Simulation summary

According to G0W0+BSE, N (Cmcm) (at 4.5 GPa) has a lowest direct exciton binding energy of 4.610 eV, an E_X (lowest bright state) of 11.34 eV and a n at 589 nm including e–h interaction of 1.430. Measurements on N2 (solid) at ambient pressure find a refractive index of 1.22 (at 488 nm, 60 K).

According to WC, tetragonal SrPd2SnP (I4mm) (+2.4% isotropic strain within the (001) plane) has an average DOS within approximately ±0.2 eV of the Fermi level of 0.424 states/eV per atom.